Calculated properties

HISS predicts that MnAl (manganese aluminum) (space group P4/mmm) has a calculated bandgap of 0.00 eV.
WC gives VPdAu (space group C2/c) a calculated bandgap of 0.00 eV.
HSE06 predicts that the (100) surface of SnGeSSe (space group Pmmn) (6.0 Å film) has a calculated bandgap of 0.00 eV.
HSE06 predicts that CoAgAl2 (space group I-4m2) has a calculated bandgap of 0.00 eV.
HISS predicts that a (001) film of Pd3AuSn (about 9 Å thick (on the ordered crystal's own axes), with In for the outermost Sn) has a calculated bandgap of 0.00 eV.
r²SCAN gives the (010) surface of Sr3Al2Si2 (space group Immm) (4.8 Å film) a calculated bandgap of 0.00 eV.
PBEsol gives In2AlGa3P6 (space group Cm) a calculated bandgap of 0.49 eV.
HSE06 gives the (001) surface of Rh5Ni4 (space group I4/mmm) (film 3.6 angstroms in thickness) a calculated bandgap of 0.00 eV.
HSE06 gives the (001) surface of CsI4 (space group P2_1/c) (film 10.2 angstroms in thickness) a calculated bandgap of 2.79 eV.
LDA gives the (10-10) surface of Ti3Al (space group P63/mmc) (9.9 Å film) a calculated bandgap of 0.00 eV. Experiment gives bulk Ti3Al (P63/mmc) a band gap of 0 eV (metallic, no gap).
HSEsol gives the (010) surface of Y4N2Te3 (space group C2/m) (6.1 Å film) a calculated bandgap of 1.23 eV.
HSEsol predicts that the (001) surface of MgScNi (space group Cmcm) (film 3.8 angstroms in thickness) has a calculated bandgap of 0.00 eV.
LDA gives the (100) surface of YMnFeSi2 (space group I-4m2) (film 7.7 angstroms in thickness) a calculated bandgap of 0.00 eV.
PBEsol+U gives TiTaO4 (space group P2/c) a calculated bandgap of 0.00 eV.
MS-B86bl predicts that a (001) film of Nb2VC2 (about 11 Å thick (on the ordered crystal's own axes)) has a calculated bandgap of 0.00 eV.
HSE06 gives WMo2STe3Se2 (space group Cm) a calculated bandgap of 1.39 eV.